Computed values

At the r2SCAN molecular dynamics level, a recoiling Si atom in SiC (P6_3mc) (4H polytype, on one of the polytype's inequivalent sites, bonded to 4 C, 192-atom cell at 0 K, kicked along [-0.2 -0.8 1 0.35], 54° from pointing at a bonded neighbour, on a line that passes 0.7 Å from the Si atom 4.3 Å ahead, one trajectory after a recoil of 67.5 eV) shows a time of the highest potential energy of 63.4 fs, a distance of the struck atom from its site (at the highest potential energy) of 3.50 Å, a closest C-C approach in the cell of 1.27 Å, a closest C-Si approach in the cell of 1.29 Å and a closest Si-Si approach in the cell of 1.41 Å. At the HSE06-D3(BJ)//r2SCAN+rVV10 level, the reaction O-H* + Hf(NMe2)4 → O-Hf(NMe2)3* + HNMe2 (Hf(NMe2)4 = tetrakis(dimethylamido)hafnium) at a full inhibitor layer of CF3COOH (bound by CF3COOH + OH* → C2O2F3* + H2O; 4.2 per nm²), less one molecule per cell, on amorphous HfO2 film surface with an areal OH density of 6.7/nm² (1.19 nm² cell) (remark: not checked against measurements; one patch of a glass that a learned potential made) shows a reaction energy (from the separated reactants to the adsorbed products) of -0.77 eV and a reaction energy (from the separated reactants to the separated products) of -0.51 eV. At the ωB97M-V//PBE0-D3(BJ) in PySCF level, the gas-phase reaction Ru(EtCp)Et(CO)2 → Ru(EtCp)(CO)2 + Et (remark: not checked against measurements) shows a bond dissociation enthalpy at 298 K of 220.5 kJ/mol. According to transition-state theory on r2SCAN+rVV10, the reaction Ru(chd)(CO)3 → Ru(chd)(CO)2* + CO (Ru(chd)(CO)3 = tricarbonyl(1,3-cyclohexadiene)ruthenium) at a full inhibitor layer of (dimethylamino)trimethylsilane (bound by SiMe3(NMe2) + H* → SiC3H9* + C2H7N; 2.8 per nm²), less one molecule per cell, on amorphous SiO2 film surface with an areal OH density of 4.1/nm² (1.45 nm² cell, gas at 10 Pa) (remark: not checked against measurements; one patch of a glass that a learned potential made; the slab has a lower form; with estimated vibrations) has a Arrhenius activation energy of the reaction from the adsorbed state (250 °C) of 1.70 eV, a log10 of the prefactor of the reaction from the adsorbed state in s⁻¹ (250 °C) of 13.9, a log10 of the rate constant of the reaction from the adsorbed state in s⁻¹ (250 °C) of -2.4 and a log10 of the reaction probability per collision (250 °C) of -15.1. According to r2SCAN + spin-orbit coupling, CrB-type SrGe (r2SCAN structure, axes c < a < b) has a mean Fermi velocity of 5.67 ×10⁵ m/s. At the PBEsol level, Ti-vacancy-assisted migration of Ti-site Ru in C54 TiSi2 (path: the lowest for long-range travel along one line) (remark: not checked against measurements) shows a migration barrier of 4.27 eV. According to RPBE on rescaled PBEsol geometries, the solute W on the (111) surface of Cu (Fm-3m) (unreconstructed, with the A step (close-packed, with a square microfacet), on the vicinal (557) surface with terraces 12.4 Å wide, one W per 7.6 Å of step, relative to W in place of a top-layer Cu atom in the terrace's middle) (remark: not checked against measurements) has a site energy (in place of a step-edge Cu atom) of 0.67 eV, a site energy (in place of a top-layer Cu atom at the step's foot) of -0.25 eV, a site energy (attached to the step as an adatom, with the extra Cu atom at the bulk's energy) of 1.35 eV and a site energy (as an adatom on the terrace, with the extra Cu atom at the bulk's energy) of 2.35 eV. At the transition-state theory on HSE06-D3(BJ)//r2SCAN+rVV10 level, the reaction Cl* + B2H6 → H* + B2H5Cl on Si(100)-(2×1), with one Cl on each dimer atom (1.18 nm² cell, gas at 10 Pa) (remark: r2SCAN+rVV10 missed its lab check on sticking probabilities) shows a Arrhenius activation energy of the reaction from the adsorbed state (250 °C) of 1.80 eV, a log10 of the rate constant of the reaction from the adsorbed state in s⁻¹ (250 °C) of -6.2, a log10 of the reverse rate constant in s⁻¹ (250 °C) of -3.9 and a log10 of the reaction probability per collision (250 °C) of -19.4.